Computed values

At the r2SCAN + spin-orbit coupling level, the potassium copper vanadium sulfide K2CuVS4 (Fddd) (remark: The undoped crystal's own electrons and holes change the coefficient by 10 μV/K or more up to 10¹⁸ per cm³ at 900 K, and the second set's often at heavier doping and lower temperature too. Those values hang on the gap, and on giving electrons and holes the same relaxation time. r2SCAN usually makes a gap too narrow. HSE06 gives these bands a gap of 2.29 eV) shows an intrinsic thermopower at 600 K of 326 μV K⁻¹.
According to HSE06 + spin-orbit coupling, FePS (P21/c) has an intrinsic thermopower at 600 K of 530 μV K⁻¹ and an intrinsic thermopower at 900 K of 285 μV K⁻¹.
At the r2SCAN + spin-orbit coupling level, Cs3BAs2 (C2/c) shows an intrinsic thermopower at 900 K of -1011 μV K⁻¹.
According to r2SCAN + spin-orbit coupling, AlTi4N3 MAX phase (remark: The undoped crystal's own electrons and holes change the coefficient by 10 μV/K or more up to 10²¹ per cm³ at 300 K, up to 10²¹ at 600 K and up to 10²¹ at 900 K, and the second set's often at heavier doping and lower temperature too. Those values, of which some even have their sign reversed, hang on the overlap, and on giving electrons and holes the same relaxation time. r2SCAN can close a real gap. HSE06 gives these bands no gap) has an intrinsic thermopower at room temperature of -8 μV K⁻¹.
According to r2SCAN + spin-orbit coupling, YCuO3 (Pbcm) (remark: The undoped crystal's own electrons and holes change the coefficient by 10 μV/K or more up to 10¹⁸ per cm³ at 900 K, and the second set's often at heavier doping and lower temperature too. Those values hang on the gap, and on giving electrons and holes the same relaxation time. r2SCAN usually makes a gap too narrow) has an undoped a-axis Seebeck coefficient at 600 K of 372 μV K⁻¹, a Seebeck coefficient along b at zero doping and T = 600 K of 990 μV K⁻¹ and an undoped c-axis Seebeck coefficient at 600 K of -69 μV K⁻¹.
At the r2SCAN + spin-orbit coupling level, the potassium phosphide K4P3 (Cmcm) (remark: The undoped crystal's own electrons and holes change the coefficient by 10 μV/K or more up to 10²¹ per cm³ at 300 K, up to 10²¹ at 600 K and up to 10²¹ at 900 K, and the second set's often at heavier doping and lower temperature too. Those values, of which some even have their sign reversed, hang on the overlap, and on giving electrons and holes the same relaxation time. r2SCAN can close a real gap. HSE06 gives these bands no gap) shows an intrinsic thermopower at room temperature of 2 μV K⁻¹ and an intrinsic thermopower at 600 K of 3 μV K⁻¹.
At the HSE06 + spin-orbit coupling level, HgInPSe (R3m) shows an intrinsic thermopower at room temperature of -707 μV K⁻¹, an intrinsic thermopower at 600 K of -370 μV K⁻¹ and an intrinsic thermopower at 900 K of -242 μV K⁻¹.
At the HSE06 + spin-orbit coupling level, the barium bismuth indium oxide Ba2BiInO6 (Fm-3m) shows an intrinsic thermopower at 600 K of -507 μV K⁻¹ and an intrinsic thermopower at 900 K of -334 μV K⁻¹.
According to r2SCAN + spin-orbit coupling, the hafnium sulfide HfS2 (P6_3/mmc) (remark: The undoped crystal's own electrons and holes change the coefficient by 10 μV/K or more up to 10¹⁸ per cm³ at 900 K, and the second set's often at heavier doping and lower temperature too. Those values hang on the gap, and on giving electrons and holes the same relaxation time. r2SCAN usually makes a gap too narrow. HSE06 gives these bands a gap of 1.82 eV) has an undoped a-axis Seebeck coefficient at 600 K of -454 μV K⁻¹ and an undoped c-axis Seebeck coefficient at 600 K of 480 μV K⁻¹.
At the HSE06 + spin-orbit coupling level, the magnesium aluminum selenide MgAl2Se4 (R-3m) shows an undoped a-axis Seebeck coefficient at 900 K of -856 μV K⁻¹ and an undoped c-axis Seebeck coefficient at 900 K of -1173 μV K⁻¹.
At the r2SCAN + spin-orbit coupling level, BaYCuSeS2 (Cmcm) shows an intrinsic thermopower at 600 K of -352 μV K⁻¹.
At the r2SCAN + spin-orbit coupling level, the potassium yttrium telluride KYTe2 (R-3m) shows an intrinsic thermopower at 600 K of 30 μV K⁻¹.
At the HSE06 + spin-orbit coupling level, Ba3SiO (Imma) shows an undoped c-axis Seebeck coefficient at room temperature of 399 μV K⁻¹, an undoped c-axis Seebeck coefficient at 600 K of 168 μV K⁻¹ and an undoped c-axis Seebeck coefficient at 900 K of 78 μV K⁻¹.
At the r2SCAN + spin-orbit coupling level, the lithium barium cadmium germanide Li2BaCd2Ge2 (R-3m) (remark: The undoped crystal's own electrons and holes change the coefficient by 10 μV/K or more up to 10²¹ per cm³ at 300 K, up to 10²¹ at 600 K and up to 10²¹ at 900 K, and the second set's often at heavier doping and lower temperature too. Those values, of which some even have their sign reversed, hang on the overlap, and on giving electrons and holes the same relaxation time. r2SCAN can close a real gap. HSE06 gives these bands no gap) shows an undoped a-axis Seebeck coefficient at room temperature of -2 μV K⁻¹, an undoped a-axis Seebeck coefficient at 600 K of -2 μV K⁻¹ and an undoped a-axis Seebeck coefficient at 900 K of 3 μV K⁻¹.
According to HSE06 + spin-orbit coupling, the titanium platinum indium antimonide Ti2Pt2InSb (I-42d) has an undoped a-axis Seebeck coefficient at 600 K of -46 μV K⁻¹ and an undoped a-axis Seebeck coefficient at 900 K of -80 μV K⁻¹.
According to HSE06 + spin-orbit coupling, the lanthanum yttrium nitride La4YN5 (I4) has an undoped a-axis Seebeck coefficient at 600 K of -463 μV K⁻¹, an undoped a-axis Seebeck coefficient at 900 K of -367 μV K⁻¹, an undoped c-axis Seebeck coefficient at 600 K of 440 μV K⁻¹ and an undoped c-axis Seebeck coefficient at 900 K of 335 μV K⁻¹.